crystal & case & functional & remark & layer-averaged cation Bader charge (cation layer 1, numbered from the side with the higher vacuum level) [e] & layer-averaged cation Bader charge (cation layer 2, numbered from the side with the higher vacuum level) [e] & layer-averaged cation Bader charge (cation layer 3, numbered from the side with the higher vacuum level) [e] & layer-averaged cation Bader charge (cation layer 4, numbered from the side with the higher vacuum level) [e] & layer-averaged cation Bader charge (cation layer 5, numbered from the side with the higher vacuum level) [e] & layer-averaged cation Bader charge (cation layer 6, numbered from the side with the higher vacuum level) [e] \\
\hline
freestanding (100)-oriented antipolar Pbca HfO2 thin film with a thickness of 7 cation layers & Miller indices referred to a 10.0 × 5.2 × 5.0 Å cell, clean surface & r²SCAN+rVV10 & not checked against measurements & 2.57 & 2.65 & 2.66 & 2.66 & 2.66 & 2.64 \\